| Compound | Space group | System | Theory | Remark | Result | lab value |
|---|---|---|---|---|---|---|
| Sc2In2S | R-3m | (11-20) surface, 5.2 Å film | r2SCAN+SOC | - | WF 3.6 eV | - |
| Ba4CuAu2 | C2/m | - | DFT-r2SCAN | - | cell volume per atom 40 Å^3/atom | - |
| double perovskite Sr2AlTaO6 | No. 225 | In-on-Sr substitution, In doping level: 12.5% | DFT-PBEsol | - | cell spin magnetic moment 1 Bohr magnetons; max. atomic spin moment ms 0.427 Bohr magnetons | - |
| RhAsTe (001) | No. 198 | slab thickness = 15.4 Å | DFT (LDA) | - | valence band maximum below the vacuum level 5.1 eV | - |
| CdHgZn2Te4 | No. 82 | - | DFT (LDA) | - | calculated bandgap 0.6 eV | - |
| GaAl2P2Sb (100) | No. 119 | slab thickness = 8.0 Å | DFT-HSE06 | doubtful: it includes the strain energy of another functional's geometry | specific surface energy 0.7 J/m² | - |
| V4Pd5 (001) | No. 139 | slab thickness = 7.4 Å | r2SCAN+SOC | doubtful: it includes the strain energy of another functional's geometry | specific surface energy 2.0 J/m² | - |
| VCr8 (100) | No. 139 | slab thickness = 4.2 Å | DFT-r2SCAN | doubtful: the cells may be in different spin or electronic states, so their differences needn't come from the stated change | specific surface energy 2.2 J/m² | - |
| MgSn4Te5 (11-20) | No. 166 | slab thickness = 6.6 Å | PET-MAD-S 1.6 (machine-learned potential) | - | specific surface energy 0.4 J/m² | - |
| SiTe | No. 36 | 2D slab, number of layers: 3 | HISS+SOC | - | calculated bandgap 1.3 eV | bulk SiTe (amorphous): optical gap = 1.24 eV (mobility edge to mobility edge transition, pump-probe reflectivity) |
| MgCoNi2N | P4/mmm | - | vdW-DF2 | - | cell volume per atom 12 Å^3/atom | - |
| YMnGe | Pnma | Fe substituting for Mn, 1 in 8 | DFT-PBEsol | - | a 6.939 Å; cell parameter along the b axis 4.073 Å; lattice parameter c 7.783 Å; average nearest-neighbor distance at the 4-coordinate dopant site 2.540 Å; ΔV_atom/V_atom -0.709 % | - |
| Pb3SnSSe3 | No. 1 | neutral Pb vacancy (site 3 of 3), supercell of 32 atoms | DFT-HSE06 | - | calculated largest spacing between adjacent energy levels near the Fermi level 0.667 eV; calculated energy gap between occupied and unoccupied states 0.667 eV | - |
| Ag2GaBO4 | No. 82 | - | r2SCAN+rVV10 | - | calculated bandgap 0.9 eV | - |
| Rb2KTeH | No. 123 | neutral H vacancy, supercell size: 40 atoms, reference: pure elements | TM | doubtful: it includes the strain energy of another functional's geometry | energy of formation 1.2 eV | - |
| Ti5Ru4Ga (110) | No. 123 | slab thickness = 6.5 Å | DFT-HSE06 | - | density of electronic states g(E) within roughly 0.2 eV on either side of the Fermi level 0.614 states/eV per atom | - |
| MAX-phase Ti2AlN | - | Co-on-Ti substitution, site fraction 1/16 | DFT (LDA) | - | density of electronic states g(E) within roughly 0.4 eV on either side of the Fermi level 0.494 states/eV per atom; degree of spin polarisation around EF -2.28 %; cell spin magnetic moment 1.409 Bohr magnetons; max. atomic spin moment ms 0.974 Bohr magnetons | - |
| ZrSiO4 | No. 141 | Au-on-Zr substitution, site fraction 1/6 | DFT-PBEsol | doubtful | cell spin magnetic moment 0.111 Bohr magnetons; max. atomic spin moment ms 0.045 Bohr magnetons | - |
| BaMgGe (110) | No. 198 | slab thickness = 15.3 Å | DFT-HSE06 | - | mean distance to the closest neighbouring atom 2.852 Å; distance between the top and bottom atomic planes of the slab 14.23 Å; separation of the closest pair of atoms 2.542 Å | - |
| D022 VAl3 | I4/mmm | Pt substituting for Al (site 1 of 2), 1 in 27 | WC | doubtful: it includes the strain energy of another functional's geometry | energy of substitution -0.2 eV | - |
| L12 AgCu3 (111) | No. 221 | slab thickness = 8.6 Å | rev-vdW-DF2 | - | WF 4.9 eV | - |
| LaZnAl (110) | No. 12 | slab thickness = 3.9 Å | DFT-HSE06 | - | density of electronic states g(E) within roughly 0.2 eV on either side of the Fermi level 0.892 states/eV per atom | - |
| Be2CdSe3 (010) | No. 43 | slab thickness = 5.8 Å | DFT-HSE06 | - | valence band maximum below the vacuum level 6.2 eV | - |
| Mg3BN3 | P4/mmm | neutral Mg vacancy (5-fold site), 56-atom cell | DFT (LDA) | - | cell spin magnetic moment 1.925 Bohr magnetons; max. atomic spin moment ms 0.269 Bohr magnetons | - |